DFT results

1. Li2S2O6·2H2O (space group Pnma, no. 62): r2SCAN+rVV10 bulk over shear modulus 1.44, longitudinal sound speed 5.22 km/s, transverse sound speed 3.13 km/s, mean sound speed 3.46 km/s, Debye temperature 489 K, minimum lattice thermal conductivity 1.4 W/(m K)
2. BaRh2Cu (space group R3m, no. 160): DFT (r2SCAN) net moment 0.0 μB per atom
3. Cs3LiCe2Te6 (space group C2/m, no. 12): r2SCAN+rVV10 nearest neighbours (Ce–Te) 3.09 Å, nearest neighbours (Li–Te) 3.14 Å, nearest neighbours (Cs–Te) 3.77 Å
4. Hf4PdCuP2 (space group Pm, no. 6): DFT (r2SCAN) calculated band gap with spin-orbit coupling 0.00 eV